formula	symmetry	system	theory	remark	result
wurtzite GaN	-	rhodium on the gallium site ($\mathrm{Rh_{Ga}}$), charge 0, spin 1, about C3v symmetry, nucleus: Ga with 4 N at 1.94 to 1.95 Å, 6.39 Å from the atom with the most spin, mean of 6 alike	PBEsol on HSE06 geometries	the isotropic part lacks core polarization	isotropic hf interaction constant a of ⁶⁹Ga 4.36 MHz; dipolar hyperfine coupling T(⁶⁹Ga) (A∥ = A$_{iso}$ + 2T) 0.36 MHz
amorphous In-Ga-O with In:Ga = 1:5	-	O atom (bonded to 1 In and 2 Ga; 3.25 Å from the defect) at interstitial H (charge +1; as a hydroxyl; nearest metals Ga at 2.3 Å, Ga at 2.5 Å, In at 2.8 Å, Ga at 2.8 Å and In at 3.3 Å)	HSE06 on r2SCAN geometries	such values missed their lab check; a learned potential made the glass; includes a lasting rearrangement of the glass	C_Q (e²qQ/h) of ¹⁷O 4.62 MHz
Ge at the (21-31) twin boundary in hcp Ru	-	one solute atom per 0.93 nm²	GGA-PBEsol	only its sign in r2SCAN was checked against measurements	change in ideal work of separation per segregant atom, Rice-Wang thermodynamic model, segregant at its most favourable site on either fracture surface (negative if embrittling) -1.45 eV
GaAl3P4	P-43m	interstitial Na, an ordered alloy, in the growth that favours it most, with chemical potentials relative to the elements of -0.5 eV for Na	r2SCAN with HSE06 band edges	a lower state may be missing; not checked against measurements	E$_{form}$ at the VBM (q = +1) 0.39 eV; defect formation energy at mid-gap 1.54 eV
gaseous PdO(OH)	-	name: hydroxooxopalladium	binary-encounter-Bethe (BEB) theory on Hartree-Fock orbitals with an ωB97M-V threshold	not checked against measurements; its ionization threshold is unsure	total electron-impact ionization cross section at 12 eV 0.179 Å²; total electron-impact ionization cross section at 15 eV 0.723 Å²; total electron-impact ionization cross section at 20 eV 2.14 Å²
short-circuited VN(110)/Hf$_{0.5}$Zr$_{0.5}$O$_{2}$(001)/VN(110) capacitor with a ferroelectric Pca2_1 film	-	8 cation planes thick, ordered alloy, rock-salt VN strained to fit the film, single domain, polarization counted from cubic fluorite	PBEsol on r2SCAN+rVV10 geometries	the same calculation in r2SCAN+rVV10 missed its lab check; the electrode is strained by up to 6.4%; an electrode reconstructed; an interface reacted; includes any change in the interface's bonding	Δφ$_{Bn}$ on switching P from pointing toward the electrode to pointing away from it 0.10 eV
a-InGaZnO (In:Ga:Zn = 1:3:2)	-	O atom (neighbours Ga at 1.84 Å (which has 4 O), Zn at 2.01 Å (4 O), In at 2.05 Å (5 O)), quenched sample no. 5, free of defects, convolved with a 1 eV broadening function, energies calibrated on the observed peak of ZnO	r2SCAN with a full core hole	such values missed their lab check; a learned potential made the glass	O K-edge absorption onset at a cross section of 0.25 Mb 531.96 eV; centroid energy of the O K-edge absorption spectrum between 528 and 548 eV 538.53 eV; 1st peak energy in O K-XANES (of 2 peaks) 537.8 eV; O K-edge absorption peak energy (2nd of 2 peaks) 544.6 eV
SiO$_{2}$ layer on the 4H-SiC(11$\bar{2}$0) surface	-	Si atom (bonded to 3 C at 1.82 to 1.84 Å; 2.1 Å from the defect's centre; 6.9 Å into the 4H-SiC from the interface) at a C vacancy (charge +2; 6.9 Å into the 4H-SiC from the interface) in a stack	HSE06 ΔSCF	atoms' shifts narrowly missed their lab check; one small model of the interface; the frozen core made Si's shifts 12% too large in test molecules	Si 2p XPS peak shift toward higher binding energy relative to the mean line inside defect-free 4H-SiC 1.11 eV